Computed values

Q: What does PBEsol on HSE06 geometries give for the complex formed by phosphorus substituting for carbon and nitrogen substituting for carbon (P_C–N_C) in 4H-SiC (4H polytype, charge +1, spin 1/2, on the hexagonal site of C and the hexagonal site of C, about C1 symmetry, nucleus: P with 4 Si at 2.15 to 2.20 Å, part of the defect, 2.2 Å from the atom with the most spin) (remark: sensitive to the k-mesh; the isotropic part lacks core polarization; in a test radical the isotropic part was over 25% off the all-electron value)?
A: The ³¹P Fermi contact hyperfine constant is 115 MHz and the b(³¹P) (A∥ = a + 2b) is 3.18 MHz.

Task: estimate the LAK on r2SCAN geometries result for an O atom (bonded to 3 In and 1 Zn; 3.48 Å from the defect) at interstitial H (charge +1; as a hydroxyl; nearest metals Zn at 2.5 Å, In at 2.7 Å, Ga at 2.8 Å, Ga at 3.0 Å and In at 3.1 Å) in amorphous In-Ga-Zn oxide (In:Ga:Zn = 3:1:2) (remark: such values missed their lab check; a learned potential made the glass; the structure isn't a minimum in HSE06).
Answer: ¹⁷O quadrupolar coupling constant C_Q 1.46 MHz